First-principles data

RPBE//rev-vdW-DF2 predicts that Cu(iPr-amd) adsorbed on Al-terminated θ-CuAl2(001) precovered with 2.7 CH3CH(CH2)CH3 per nm² (1.83 nm² cell, iPr-amd: N,N'-diisopropylacetamidinate) (remark: the same calculation in rev-vdW-DF2 missed its lab check on clean surfaces; the surface itself rearranges; the layer rearranges into a lower form than its reference; the search may have missed a lower arrangement of the layer) has an adsorption energy E_ads (negative = bound) of -1.84 eV and a ΔΔE_ads vs. clean surface (positive = weaker binding) of 1.04 eV.

RPBE-D3//r2SCAN+rVV10 gives BMe3 adsorbed on bare monoclinic ZrO2(-111) (molecularly adsorbed at 0.75 per nm²) (remark: not checked against measurements) an adsorption energy (negative if bound) of -0.97 eV.

r2SCAN+rVV10//rev-vdW-DF2 gives Rh(acac)3 adsorbed on Rh(111) precovered with 11.4 Al per nm² (1.57 nm² cell, acac: acetylacetonate) (remark: the same calculation in rev-vdW-DF2 missed its lab check on clean surfaces; the surface itself rearranges; the layer has a lower arrangement that the search missed; the search may have missed a lower arrangement of the layer; the slab's lower magnetic state isn't used) an adsorption energy E_ads (negative = bound) of -4.16 eV and a ΔΔE_ads vs. clean surface (positive = weaker binding) of -0.89 eV.

ωB97M-V//r2SCAN+rVV10 predicts that H2O2 adsorbed on hydroxylated wurtzite ZnO(0001) with 5.6 bridging OH per nm² (molecularly adsorbed at 0.92 per nm²) (remark: not checked against measurements; the slab has an unscreened polarization field; at best metastable, as a reacted form is lower in r2SCAN+rVV10; a bond of the surface opens) has an adsorption energy (negative if bound) of -1.35 eV.

RPBE//rev-vdW-DF2 gives Ru(CH2CHCHCH2)(PhEt) adsorbed on Ru(0001) precovered with 5.0 O per nm² (1.59 nm² cell, PhEt: ethylbenzene) (remark: the same calculation in rev-vdW-DF2 missed its lab check on clean surfaces; a pose with a barely broken bond is lower; an adsorbed state may be short-lived) an adsorption energy E_ads (negative = bound) of 0.58 eV.

r2SCAN+rVV10//rev-vdW-DF2 gives CH3 adsorbed on Co/Si-terminated CoSi(100) precovered with 13.7 Si per nm² (1.17 nm² cell) (remark: the same calculation in rev-vdW-DF2 missed its lab check on clean surfaces; the slab's lower magnetic state isn't used) an adsorption energy E_ads (negative = bound) of -2.77 eV and a ΔΔE_ads vs. clean surface (positive = weaker binding) of -0.50 eV.

HSE06-D3//r2SCAN+rVV10 gives Hf(NMe2)4 adsorbed on GaN(0001), with three Cl for every four top Ga atoms (molecularly adsorbed at 0.95 per nm²) (remark: not checked against measurements; the program warned about an electronic state; the gap nearly closes, so it's sensitive to the cell and method; the slab has an unscreened polarization field) an adsorption energy (negative if bound) of -0.80 eV.

ωB97M-V//r2SCAN+rVV10 predicts that hydroxylated α-Al2O3(0001) with 5.1 terminal OH and 5.1 bridging OH per nm², with BCl3 adsorbed (molecularly adsorbed at 0.73 per nm²) (remark: not checked against measurements; at best metastable, as a reacted form is lower in r2SCAN+rVV10) has an adsorption energy (negative if bound) of -1.42 eV.

RPBE-D3//r2SCAN+rVV10 gives ZrCl4 on GaAs(100) (2×2) with As dimers each bearing a single H (molecularly adsorbed at 0.78 per nm²) (remark: not checked against measurements) an adsorption energy (negative if bound) of -0.85 eV.

r2SCAN+rVV10//rev-vdW-DF2 gives SiH3N(CH3)2* on Cl-precovered Ni-terminated δ-Ni2Si(100) (cell axes ordered b < a < c, 5.7 Cl per nm²) (periodic surface cell of 1.05 square nanometres) (remark: the same calculation in rev-vdW-DF2 missed its lab check on clean surfaces; the layer rearranges into a higher form than its reference, and a lower one may exist; it may split as it lands) an adsorption energy E_ads (negative = bound) of -2.03 eV.

RPBE//rev-vdW-DF2 gives MoO2Br2 on the Si-precovered (16.9 atoms nm⁻²), Si-terminated tetragonal MoSi2(112) surface (periodic surface cell of 1.24 square nanometres) (remark: the same calculation in rev-vdW-DF2 missed its lab check on clean surfaces; the surface itself rearranges; the layer rearranges into a lower form than its reference; the layer has a lower arrangement that the search missed) an adsorption energy E_ads (negative = bound) of -1.08 eV.

rev-vdW-DF2 gives the BHI2/Mo(111) adsorption system (remark: this method missed its lab check; some starts fell apart, so it may be short-lived) an adsorption energy E_ads (negative = bound) of -1.24 eV and a ΔE_form with HI, BH3 and H2 gases as the energy reference of -2.51 eV.

RPBE//rev-vdW-DF2 gives SiH3N(CH3)2 adsorbed on Si-terminated tetragonal WSi2(112) precovered with 12.9 O per nm² (1.24 nm² cell) (remark: the same calculation in rev-vdW-DF2 missed its lab check on clean surfaces; the surface itself rearranges; may include a further rebuilding of the surface) an adsorption energy E_ads (negative = bound) of -0.14 eV and a ΔΔE_ads vs. clean surface (positive = weaker binding) of 0.10 eV.

optB88-vdW//rev-vdW-DF2 gives Ni(iPr-dad)2 adsorbed on Ni/Si-terminated NiSi(111) precovered with 3.9 Cl per nm² (1.54 nm² cell, iPr-dad: 1,4-diisopropyl-1,4-diazabutadiene) (remark: the same calculation in rev-vdW-DF2 missed its lab check on clean surfaces; includes a transfer of charge that depends on the cell, and is probably overstated; the search may have missed a lower arrangement of the layer) an adsorption energy E_ads (negative = bound) of -1.74 eV.

rev-vdW-DF2 gives RhCl3 adsorbed on Si-terminated MnP-structured RhSi(011) (b < a < c) precovered with 15.2 H nm⁻² (periodic surface cell of 1.58 square nanometres) (remark: this method missed its lab check on clean surfaces; an adsorbed state may be short-lived) an adsorption energy E_ads (negative = bound) of -3.62 eV.

rev-vdW-DF2 gives Si2H6 on the Si-terminated (111) facet of TiSi2 (C54 structure) after preadsorption of 10.3 CH3 per nm² (periodic surface cell of 1.36 square nanometres) (remark: this method missed its lab check on clean surfaces; the surface itself rearranges; the layer rearranges into a lower form than its reference; an adsorbed state may be short-lived; the layer has a lower arrangement that the search missed; may include a further rebuilding of the surface) an adsorption energy E_ads (negative = bound) of -0.31 eV.

r2SCAN+rVV10//rev-vdW-DF2 gives Al(iPr-amd)(C2H5)2 adsorbed on Al/Cu-terminated η2-CuAl(001) (axes b < c < a) (iPr-amd: N,N'-diisopropylacetamidinate) (remark: the same calculation in rev-vdW-DF2 missed its lab check; some starts fell apart, so it may be short-lived) an adsorption energy E_ads (negative = bound) of -1.31 eV and a formation energy w.r.t. Al(s) + CH4(g) + NH3(g) + H2(g) of 8.09 eV.

RPBE-D3//r2SCAN+rVV10 gives ClF3 on anatase TiO2(101) fluorinated to 5.2 nm⁻² terminal F plus 5.2 nm⁻² bridging F (molecularly adsorbed at 0.86 per nm²) (remark: not checked against measurements) an adsorption energy (negative if bound) of -0.18 eV.

rev-vdW-DF2 predicts that CH3CH(CH3)OH adsorbed on Ir(111) precovered with hexafluoroacetylacetonate at 1.9 per nm² (1.61 nm² cell, hfac: hexafluoroacetylacetonate) (remark: this method missed its lab check on clean surfaces) has an adsorption energy E_ads (negative = bound) of -1.00 eV.

RPBE//rev-vdW-DF2 predicts that CH3CHCH2 adsorbed on the (110) facet of Mo5Si3 with Si as the terminating layer (remark: the same calculation in rev-vdW-DF2 missed its lab check) has an adsorption energy E_ads (negative = bound) of -0.69 eV and a formation energy w.r.t. CH4(g) + H2(g) of 2.34 eV.

r2SCAN+rVV10 predicts that Ta(NtBu)(NEt2)3 adsorbed on bare Si0.5Ge0.5(100), with buckled dimers (p(2×2)) (molecularly adsorbed at 0.41 per nm²) (remark: this method missed its lab check; partly dissociated, with a bond stretched by over 18%; one random arrangement of the alloy) has an adsorption energy (negative if bound) of -2.69 eV.

HSE06-D3//r2SCAN+rVV10 predicts that SiH2I2 adsorbed on bare bixbyite In2O3(111) (coverage 0.56 per nm², intact) (remark: not checked against measurements; at best metastable, as a reacted form is lower in r2SCAN+rVV10) has an adsorption energy (negative if bound) of -1.42 eV.

RPBE//rev-vdW-DF2 predicts that CoCl2 adsorbed on the Si-terminated CoSi2(111) surface pre-covered by 6.3 I nm⁻² (periodic surface cell of 1.12 square nanometres) (remark: the same calculation in rev-vdW-DF2 missed its lab check on clean surfaces; the layer rearranges into a lower form than its reference) has an adsorption energy E_ads (negative = bound) of -0.92 eV and a ΔΔE_ads vs. clean surface (positive = weaker binding) of 1.45 eV.

ωB97M-V//r2SCAN+rVV10 gives HBr adsorbed on an α-cristobalite SiO2(101) slab carrying 4.9 NH2 per nm² (molecularly adsorbed at 0.61 per nm²) (remark: not checked against measurements; the surface is metastable, as it has a lower form; at best metastable, as a reacted form is lower in r2SCAN+rVV10) an adsorption energy (negative if bound) of -0.39 eV.

RPBE//rev-vdW-DF2 gives Si3H8 adsorbed on the Si-terminated TaSi2(10-12) surface pre-covered by 7.9 Cl nm⁻² (periodic surface cell of 1.53 square nanometres) (remark: the same calculation in rev-vdW-DF2 missed its lab check on clean surfaces; the surface itself rearranges; the layer rearranges into a lower form than its reference; an adsorbed state may be short-lived; it may split as it lands; may include a further rebuilding of the surface) an adsorption energy E_ads (negative = bound) of 0.23 eV.

rev-vdW-DF2//r2SCAN+rVV10 gives CF4 on the chlorinated monoclinic HfO2(-111) slab, terminal Cl at 2.3 nm⁻² and bridging Cl at 6.9 nm⁻² (molecularly adsorbed at 0.76 per nm²) (remark: not checked against measurements) an adsorption energy (negative if bound) of -0.16 eV.

rev-vdW-DF2 gives CO/PtSi(011) (b < a < c setting, Si-terminated) with 12.7 Pt/nm² preadsorbed (periodic surface cell of 1.58 square nanometres) (remark: this method missed its lab check on clean surfaces; the surface itself rearranges; the layer rearranges into a lower form than its reference; an adsorbed state may be short-lived; the layer has a lower arrangement that the search missed; the layer is metastable) an adsorption energy E_ads (negative = bound) of -1.89 eV and a ΔΔE_ads vs. clean surface (positive = weaker binding) of -1.25 eV.

RPA@PBEsol//r2SCAN+rVV10 predicts that RuCp2 adsorbed on bare β-Si3N4(0001) (molecularly adsorbed at 0.67 per nm²) (remark: not checked against measurements; partly dissociated, with a bond stretched by over 18%; the surface is metastable, as it has a lower form) has an adsorption energy (negative if bound) of -2.95 eV.